Simulation summary

At the DFT-r2SCAN level, orthorhombic lithium magnesium nitride shows an elastic shear modulus of 87 GPa and a Young modulus of 203 GPa. According to r2SCAN+rVV10, PbNb2Mo4S12 (Pnnm, #58) has an elastic shear modulus of 34 GPa and a Young modulus of 85 GPa. At the DFT-r2SCAN level, Li2O (lithium oxide) (P42/mnm, #136) shows an elastic shear modulus of 31 GPa and a Young modulus of 80 GPa. In the lab, Li2O (Fm-3m) shows a Young's modulus of 140 GPa (ceramic). At the r2SCAN+rVV10 level, In3SeS2 (Cmcm, #63) shows an elastic shear modulus of 16 GPa and a Young modulus of 41 GPa. At the DFT-r2SCAN level, AlF3 (aluminum fluoride) (Pnma, #62) shows an elastic shear modulus of 52 GPa and a Young modulus of 123 GPa. At the DFT-r2SCAN level, TaV2C2 (R-3m, #166) shows an elastic shear modulus of 136 GPa and a Young modulus of 346 GPa. At the DFT-r2SCAN level, W2FeGe6 (Immm, #71) shows an elastic shear modulus of 106 GPa and a Young modulus of 259 GPa. According to DFT-r2SCAN, K4Ge3Si20 (Pm-3n) has an elastic shear modulus of 55 GPa and a Young modulus of 133 GPa. At the DFT-r2SCAN level, TiV5W3Ag (Pmma, #51) shows an elastic shear modulus of 49 GPa and a Young modulus of 135 GPa. According to r2SCAN+U, CaNdNiTaO6 (P-1, #2) has an elastic shear modulus of 78 GPa and a Young modulus of 203 GPa. At the DFT-r2SCAN level, Tm2Hf2O7 (thulium hafnate) (Ama2, #40) shows an elastic shear modulus of 99 GPa and a Young modulus of 250 GPa. At the DFT-r2SCAN level, LiNiBi (P-62m, #189) shows an elastic shear modulus of 24 GPa and a Young modulus of 64 GPa. At the DFT-r2SCAN level, KSc17Se25 (Cm) shows an elastic shear modulus of 16 GPa and a Young modulus of 40 GPa. At the DFT-r2SCAN level, ScMnAl (Imma, #74) shows an elastic shear modulus of 66 GPa and a Young modulus of 155 GPa. According to DFT-r2SCAN, FeAs3 (P21/c) has an elastic shear modulus of 73 GPa and a Young modulus of 174 GPa. At the r2SCAN+rVV10 level, Cu2HgSiTe2Se2 (C2, #5) shows an elastic shear modulus of 24 GPa and a Young modulus of 64 GPa. According to DFT-r2SCAN, MgAl10O16 (R3m) has an elastic shear modulus of 113 GPa and a Young modulus of 287 GPa. According to DFT-r2SCAN, PbSnF4 (lead tin fluoride) (P4/mmm, #123) has an elastic shear modulus of 23 GPa and a Young modulus of 63 GPa. At the DFT-r2SCAN level, ordered PtSn0.5Ge0.5 (P-6m2, #187) shows an elastic shear modulus of 39 GPa and a Young modulus of 107 GPa. According to DFT-r2SCAN, Ac3BC2N (P2/m, #10) has an elastic shear modulus of 36 GPa and a Young modulus of 95 GPa. At the DFT-PBEsol level, TaNb3N5 (Cm, #8) shows an elastic shear modulus of 178 GPa and a Young modulus of 445 GPa. At the r2SCAN+U level, Mg13Mn14O42 (R-3, #148) shows an elastic shear modulus of 87 GPa and a Young modulus of 222 GPa. According to r2SCAN+U, Ba2In2O5 (barium indate) (Ima2, #46) has an elastic shear modulus of 42 GPa and a Young modulus of 111 GPa. According to DFT-r2SCAN, CaCuF4 (I4/mcm, #140) has an elastic shear modulus of 39 GPa and a Young modulus of 101 GPa. At the DFT-r2SCAN level, Sc2Th2CN3 (R-3m, #166) shows an elastic shear modulus of 95 GPa and a Young modulus of 240 GPa. According to r2SCAN+rVV10, Cs2LiMgAsTe (P21/m, #11) has an elastic shear modulus of 13 GPa and a Young modulus of 33 GPa. At the r2SCAN+rVV10 level, Li2In4GaAlSb4Te4 (P-42m) shows an elastic shear modulus of 17 GPa and a Young modulus of 45 GPa. According to r2SCAN+rVV10, Be4PoTe3 (P-43m, #215) has an elastic shear modulus of 41 GPa and a Young modulus of 99 GPa. At the DFT-r2SCAN level, Ce7Y2Pt2Pa2O24 (Imm2, #44) shows an elastic shear modulus of 73 GPa and a Young modulus of 194 GPa. According to r2SCAN+rVV10, Li2BeGaAlS5 (C2, #5) has an elastic shear modulus of 30 GPa and a Young modulus of 77 GPa. According to r2SCAN+rVV10, BiZn7O3F13 (P-1, #2) has an elastic shear modulus of 38 GPa and a Young modulus of 103 GPa. According to r2SCAN+rVV10, Sm4(HO2)(SeO4)4(OH)3·4H2O (P1) has an elastic shear modulus of 27 GPa and a Young modulus of 69 GPa.